Calculated properties

[r2SCAN] diffusion of the Al self-interstitial along the (112)[1-10] symmetric tilt grain boundary in θ-CuAl2 (remark: not checked against measurements; the defect's lowest form includes an antisite, and might come apart; a path might leave an antisite behind; may depend on the cell's width): activation energy for migration along [11-1] = 0.99 eV, lowest-direction migration energy relative to bulk = 0.10 eV, migration barrier in the easiest direction minus the bulk's, plus the segregation energy = -0.98 eV
[r2SCAN] tetragonal N5 Ta4 (I4/m, #87), interstitial Os diffusion (remark: not checked against measurements): E_m along [001] = 3.84 eV, upper limit on the migration energy for diffusion in all three dimensions = 4.14 eV, dissolution energy of Os at the rate-limiting saddle point (reference: bulk osmium) = 8.68 eV
[RPBE] transport of a substitutional Pd atom with an accompanying vacancy on the Ni sublattice along the Σ3 (111)[1-10] symmetric tilt grain boundary of CsCl-prototype NiAl (remark: not checked against measurements; a lower path may exist): activation energy for migration along [1-10] = 2.34 eV, activation energy for migration along [11-2] = 2.34 eV, lowest-direction migration energy relative to bulk = 0.01 eV, migration barrier in the easiest direction minus the bulk's, plus the segregation energy = -0.38 eV
[optB86b-vdW on r2SCAN geometries] Nb (Im-3m), K migration by the vacancy mechanism, on Nb's site, paired with a vacancy of Nb (remark: not checked against measurements): barrier to long-range 3D migration = 1.38 eV, highest transition-state energy among the impurity hops, referenced to the ground-state impurity–vacancy complex = 1.38 eV, binding energy of the solute–vacancy pair (positive values mean binding) = 1.48 eV
[PBEsol on r2SCAN geometries] cubic C1 Zr1 (Fm-3m, #225), vacancy-mediated Mn diffusion, occupying the Zr lattice site, associated with a missing Zr atom (remark: not checked against measurements; a lower path may be missing; activation energies built on it missed their lab check): barrier to long-range 3D migration = 4.68 eV, highest transition-state energy among the impurity hops, referenced to the ground-state impurity–vacancy complex = 4.66 eV
[r2SCAN+rVV10] diffusion of the Co vacancy along the coincidence interface of B20 CoSi(001) with two sheets of graphene, matched at 4:15 surface cells, rotated by 15°, graphene strained by 0.8% and -3% (remark: the same calculation in r2SCAN missed its lab check; an idealized interface; the host has moments that may be an artifact; not relaxed in its magnetic state; r2SCAN probably overstates its magnetism; the interface was relaxed in a higher electronic state): activation energy for migration along [100] = 1.88 eV
[r2SCAN] wurtzite GaN (P63mc), Fe migration by the interstitial mechanism, path: the lowest for long-range travel within one plane, charge +1 (remark: not checked against measurements): migration energy barrier = 0.85 eV
[PBEsol] the Ta adatom on Si-terminated C40 TaSi2(10-12), ideal cut, lowest-energy termination (remark: the same calculation in r2SCAN missed its lab check on pure metals' adatoms; its lowest form is Ta on Si's site plus Si adatom; a lower path may exist; uses lower magnetic states in which it wasn't relaxed; this ideal face wouldn't be stable in equilibrium): E_m (∥ [010]) = 1.64 eV, diffusion activation energy Q = E_f + E_m along [010], stoichiometric crystal at 300 °C = 3.25 eV, ΔE_mig (∥ [010], relative to lowest metastable state on path) = 1.28 eV, height of the saddle point above the unreconstructed defect for motion along [010] = 1.23 eV, energy barrier to migration at right angles to [010] = 2.63 eV, diffusion activation energy Q = E_f + E_m across [010], stoichiometric crystal at 300 °C = 4.24 eV
[PBEsol on r2SCAN geometries] trigonal N1 V2 (P-31m, #162), vacancy-mediated Re diffusion, occupying the V lattice site, associated with a missing V atom (remark: not checked against measurements; activation energies built on it missed their lab check): activation energy for migration within the (001) plane = 3.47 eV, upper limit on the migration energy for diffusion in all three dimensions = 3.47 eV, highest transition-state energy among the impurity hops, referenced to the ground-state impurity–vacancy complex = 3.53 eV
[r2SCAN+rVV10] diffusion of the interstitial O along the coincidence interface of tetragonal MoSi2(110) with two sheets of graphene, lattice-matched at 4:13 surface cells with a 13.9° twist, mismatch strain of 2.1% and 1.8% taken up by graphene (remark: the same calculation in r2SCAN missed its lab check; an idealized interface): activation energy for migration along [-111] = 0.59 eV, migration energy in the plane, orthogonal to [-111] = 0.59 eV, lowest-direction migration energy relative to bulk = -0.27 eV, migration barrier in the easiest direction minus the bulk's, plus the segregation energy = -4.65 eV
[PBEsol on r2SCAN geometries] OsAl (Pm-3m), K migration by the vacancy mechanism, on Os's site, paired with a vacancy of Os (remark: not checked against measurements; an upper bound; activation energies built on it missed their lab check): barrier to long-range 3D migration = 3.22 eV, highest transition-state energy among the impurity hops, referenced to the ground-state impurity–vacancy complex = 0.34 eV
[PBEsol on r2SCAN geometries] orthorhombic Rh1 Si1 (Pnma, #62), interstitial Cu diffusion, b is the shortest and c the longest lattice vector (remark: not checked against measurements): E_m along [010] = 1.02 eV, activation energy for migration within the (100) plane = 1.60 eV, barrier to long-range 3D migration = 1.92 eV, dissolution energy of Cu at the rate-limiting saddle point (reference: bulk copper) = 3.02 eV